First-principles data

| Compound | Case | Theory | ⟨d⟩ of the stretching bonds [Å] |
|---|---|---|---|
| hydroxylated α-cristobalite SiO2(101) (single silanols, 4.9 OH/nm²) | band of the O-H stretch of weakly hydrogen-bonded OH bonded to Si (the higher in wavenumber of 2 such; 2 modes per cell) at the reacting site before the step O-H* + HfCp2Me2 → O-Hf(C5H5)2Me* + CH4, simulation cell of 1.6 nm² | rev-vdW-DF2 | 0.976 |